DFT results

| crystal | system | functional | remark | result |
|---|---|---|---|---|
| freestanding (11-20)-oriented α-Ga2O3 (corundum structure, R-3c) film 6 cation layers thick | orientation given for a 5.0 × 5.0 × 13.4 Å bulk cell, each surface carrying 4 adsorbed H2O per 39 Å² | one-shot HSE06 on r2SCAN+rVV10 orbitals and geometries | the same calculation in r2SCAN+rVV10 missed its lab check | surface formation energy (mean of both faces, relative to the crystal and free H2O at 0 K) -0.34 J m⁻²; energy of adsorption on the initially bare film, per H2O (negative when energetically favoured) -1.063 eV |
| a free-standing (010) film of 5 cation layers cut from non-polar orthorhombic (Pbcn) ZrO2 | indexed on a 5.0 × 5.6 × 5.2 Å cell, bare | r2SCAN+rVV10 | not checked against measurements; the Pbcn crystal isn't quite a minimum; it may have no barrier to the lower form; only metastable | surface formation energy (mean of both faces) 2.83 J m⁻²; excess energy over the monoclinic bulk crystal (space group P21/c) 1061.8 meV per cation; excess energy over the most stable geometry identified for the same slab 466 meV per cation; magnitude of the vacuum-level step across the film 0.03 eV |
| a free-standing (0001) film of 3 cation layers cut from wurtzite (P63mc) ZnO | 2×2 cell, with 2 × (OH⁻ added on the positive face and H⁺ added on the negative face) per 36 Å² cell | LDA on r2SCAN+rVV10 geometries | not checked against measurements | surface formation energy (mean of both faces, relative to the crystal and free H2O at 0 K) 0.48 J m⁻²; E_rel (refs. bulk P63mc WZ and free H2O, 0 K) 181.3 meV per cation |
| slab model of the antipolar orthorhombic Pbca HfO2 (100) surface (free-standing, 6 cation layers) | surface cell repeated 1 by 2, nothing adsorbed, indexed using cell edges of 10.0, 5.2 and 5.0 Å | HSE06 on r2SCAN+rVV10 geometries | not checked against measurements | surface formation energy (mean of both faces) 1.92 J m⁻²; excess energy over the monoclinic bulk crystal (space group P21/c) 584.0 meV per cation; energy of the parent bulk crystal relative to the bulk monoclinic (P21/c) phase 57.8 meV per cation; magnitude of the vacuum-level step across the film 0.01 eV |